Within CCSD(T)//ωB97X-D3(BJ), the gas-phase dissociative ionization e⁻ + GeCl(NH2)2 → Ge(NH2)2⁺ + Cl + 2 e⁻ (remark: not checked against measurements) is found to have a thermochemical onset at 0 K of 10.69 eV. the reaction Al(N(CH3)2)(CH3)2* → Al(N(CH3)2)(CH3)* + CH3* on Al-terminated γ-TiAl(110) was studied in harmonic transition-state theory on r²SCAN+rVV10//rev-vdW-DF2 (remark: the same calculation in rev-vdW-DF2 missed its lab check on barriers; no saddle was found on the path; the slab's lower magnetic state isn't used), where its log10 of the reverse rate constant in s⁻¹ at 300 °C, per site at unit coverages equals 11.3 and its log10 of the fraction of gas-phase collisions with the surface that lead to reaction at 300 °C equals 0.0.